cubic perovskite O₃SrTa in Pm3̄m / v2-sregTM / density of states within about 0.2 eV of the Fermi level: 0.233 states/eV per atom
Cl₆MoTl in Fm3̄m / WC / density of states within about 0.2 eV of the Fermi level: 0.969 states/eV per atom / spin polarisation near the Fermi level: 99.84 % / largest spin moment on one atom: 0.766 μB
PtRh₂Sc₃ in P4/mmm / DFT-r2SCAN (remark: doubtful: the k-mesh, or the interpolation on it, may be too coarse) / density of states within about 0.2 eV of the Fermi level: 0.422 states/eV per atom
Al₆TiW in C2/m / DFT-PBEsol / density of states within about 0.2 eV of the Fermi level: 0.243 states/eV per atom
AuO₂Pt in P2/m / r2SCAN+rVV10 / density of states within about 0.2 eV of the Fermi level: 0.349 states/eV per atom
Al₂Cu₂IrNi₂Pt in P4̄m2 / DFT-r2SCAN / density of states within about 0.2 eV of the Fermi level: 0.525 states/eV per atom
ordered Ta₀.₅Nb₀.₅VO₃ in R3, NM calculation / BLYP / density of states within about 0.2 eV of the Fermi level: 0.910 states/eV per atom
SrMgAg5 in I-4m2, +1% biaxial strain in the (001) plane / LDA (VWN) / density of states within about 0.2 eV of the Fermi level: 0.381 states/eV per atom
NbO in Pm3̄m, uniaxially strained by +0.75% along [111] / DFT-r2SCAN / density of states within about 0.2 eV of the Fermi level: 0.335 states/eV per atom / energy relative to the unstrained cell: 0.621 meV/atom / uniaxial stress, positive in tension: 2.320 GPa
MoO₃Sr in Imma, uniaxially strained by +0.75% along [001] / HSE12+SOC (remark: doubtful) / density of states within about 0.2 eV of the Fermi level: 0.331 states/eV per atom
AuIn2 in Fm-3m, +1.8% shear strain between [001] and [110] / r2SCAN+SOC (remark: doubtful: the k-mesh, or the interpolation on it, may be too coarse) / density of states within about 0.2 eV of the Fermi level: 0.327 states/eV per atom / mean Fermi velocity: 11.45 10⁵ m/s
Au2In2Sb in P-3m1 / DFT-PBEsol (remark: doubtful) / density of states within about 0.2 eV of the Fermi level: 0.387 states/eV per atom
C₃Cr₅Ga₂ in R3̄m, under 12 GPa pressure / r2SCAN-L / density of states within about 0.2 eV of the Fermi level: 0.924 states/eV per atom
TiRu2MoN4 in P-3m1, at 9 GPa / mBEEF / density of states within about 0.2 eV of the Fermi level: 0.797 states/eV per atom
Co₃Fe₄Pt in I4/mmm / N12 / density of states within about 0.2 eV of the Fermi level: 0.995 states/eV per atom / spin polarisation near the Fermi level: -70.75 % / largest spin moment on one atom: 2.648 μB
CoGe2 in I4/mmm / vdW-DF3-opt2 / density of states within about 0.2 eV of the Fermi level: 0.581 states/eV per atom / mean Fermi velocity: 4.951 10⁵ m/s / energy relative to the I4/mcm structure: 323.1 meV/atom
CGaV₂ in P6₃/mmc, uniaxially strained by +0.5% along [11̄00] / r2SCAN+rVV10 / density of states within about 0.2 eV of the Fermi level: 0.560 states/eV per atom / energy relative to the unstrained cell: 0.271 meV/atom / uniaxial stress, positive in tension: 1.498 GPa
MoNbS₄ in R3m, under 1.5 GPa pressure / OFR2 / density of states within about 0.2 eV of the Fermi level: 0.451 states/eV per atom
Cl₆CsRe in R3̄m, under 3 GPa pressure / DFT-PBEsol / density of states within about 0.2 eV of the Fermi level: 0.504 states/eV per atom / spin polarisation near the Fermi level: 93.72 % / largest spin moment on one atom: 1.073 μB
Ag₂CeN₂ in P3̄m1, (0001)-plane biaxial strain: +1.2% / DFT-PBEsol / density of states within about 0.2 eV of the Fermi level: 0.133 states/eV per atom / energy relative to the unstrained cell: 2.092 meV/atom / mean in-plane stress, positive in tension: 2.101 GPa
Mo4WAl in C2/m, -1% biaxial strain in the (001) plane / DFT-HSE06 / density of states within about 0.2 eV of the Fermi level: 0.379 states/eV per atom / energy relative to the unstrained cell: 4.748 meV/atom / mean in-plane stress, positive in tension: -5.002 GPa
Ag₂IrMo₂Pt₃ in Pmm2 / DFT-PBEsol / density of states within about 0.2 eV of the Fermi level: 0.926 states/eV per atom
L21 Co₂FeGa, under 1.5 GPa pressure / DFT-PBEsol / density of states within about 0.2 eV of the Fermi level: 0.290 states/eV per atom / mean Fermi velocity: 5.874 10⁵ m/s / spin polarisation near the Fermi level: 52.02 % / largest spin moment on one atom: 2.712 μB
CoIr₂PtSi₄ in Pm / DFT (LDA) / density of states within about 0.2 eV of the Fermi level: 0.256 states/eV per atom
HfMg₂O₆Sb in R3 / AM05 (remark: doubtful: the average over energy may be far from the value at the Fermi level itself, and can even change the other way) / density of states within about 0.2 eV of the Fermi level: 0.419 states/eV per atom
AgAu₄Sn₃Sr₂ in P4̄m2, (001)-plane biaxial strain: -1% / DFT-HSE06 / density of states within about 0.2 eV of the Fermi level: 0.306 states/eV per atom / energy relative to the unstrained cell: 0.967 meV/atom / mean in-plane stress, positive in tension: -0.687 GPa
GeTiV in I4/mmm, +4.5% [100]/[001] shear strain / DFT-PBEsol / density of states within about 0.2 eV of the Fermi level: 0.588 states/eV per atom / energy relative to the unstrained cell: 7.748 meV/atom / shear stress: 3.742 GPa
CdNRhSr₂ in P4/mmm, uniaxially strained by +2% along [001] / DFT-HSE06 / density of states within about 0.2 eV of the Fermi level: 0.263 states/eV per atom
Co₄MoNbRu₂ in Cmmm / DFT-PBEsol / density of states within about 0.2 eV of the Fermi level: 0.958 states/eV per atom
SiV in P2₁3 / DFT-PBEsol / density of states within about 0.2 eV of the Fermi level: 0.494 states/eV per atom / shear modulus (Hill average): 91.41 GPa / Young's modulus (Hill average): 236.7 GPa / elastic constant C11: 330.2 GPa / elastic constant C12: 123.0 GPa / elastic constant C44: 84.08 GPa
Cu₂GaTe₄Zn in I4̄ / DFT-r2SCAN / density of states within about 0.2 eV of the Fermi level: 0.441 states/eV per atom
Ca₂Ge₃InIr₄ in P4̄m2, uniaxially strained by -3.6% along [001] / HISS / density of states within about 0.2 eV of the Fermi level: 0.310 states/eV per atom / energy relative to the unstrained cell: 6.356 meV/atom / uniaxial stress, positive in tension: -3.571 GPa